Calculated properties

[HSE06 hybrid DFT] HoAuPb (space group F-43m): calculated band gap = 0.00 eV
[PET-OMat-S (machine-learned potential)] AuPdTi6 (space group No. 200), Cu replacing Pd, 1 in 4: substitution energy = 1.23 eV
[DFT (PBEsol)] ScLa3Sr3Se8 (space group No. 166), neutral vacancy on the La sublattice, 30-atom cell, from the pure elements: defect formation energy = 3.14 eV
[r2SCAN meta-GGA] PtB (platinum monoboride) (space group No. 139), (100) surface plane, 9.5 Å film: mean distance to the nearest neighbour = 1.910 Å, distance between the film's outermost nuclei = 7.530 Å, shortest distance between two atoms = 1.670 Å
[TASK] Ni3Ge2(0001) slab (space group No. 166), 6.1 Å film: work function = 4.46 eV
[DFT-LDA] Nb6CP2 (space group No. 12), Ti replacing Nb (14-fold site), 1 in 18: density of states within about 0.4 eV of the Fermi level = 0.464 states/eV per atom
[HSE06 hybrid DFT] HfNbCSn (space group No. 164), neutral vacancy on the Hf sublattice, 32-atom cell, from the pure elements (remark: doubtful: it includes the strain energy of another functional's geometry): defect formation energy = 4.25 eV
[DFT (PBEsol)] Zr2MgN3 (space group No. 62), Co replacing Mg, 1 in 8: density of states within about 0.4 eV of the Fermi level = 0.184 states/eV per atom, spin polarisation near the Fermi level = -8.65 %, net spin moment of the cell = 2.408 μB, largest spin moment on one atom = 2.023 μB